First-principles data

Q: What does RPBE ΔSCF on r2SCAN+rVV10 geometries give for a surface W atom (bonded to H and 10 W; level with the adsorbate-free surface's top heavy atom; one of 3 alike) beside reacted H2 (split into 2 × H (on W)) on pristine tungsten (110) substrate (coverage 0.88 per nm²) (remark: its lab check passed, but had no case like this; other products may be lower)?
A: The binding energy of the W 4f7/2 photoemission line (zero at the Fermi level, calibrated using one measured line) is 31.22 eV and the ΔBE(W 4f7/2) vs. the substrate peak is -0.17 eV.